Simulation summary

Within DFT-PBEsol, P substituting for Al at the Σ11 (113)[1-10] symmetric tilt grain boundary in L12 Al3Sc (GB solute coverage = 0.9 atoms nm⁻²) (remark: not checked against measurements) is found to have a most-stable-site segregation energy, bulk Al3Sc same-site reference, negative when bound of -0.63 eV.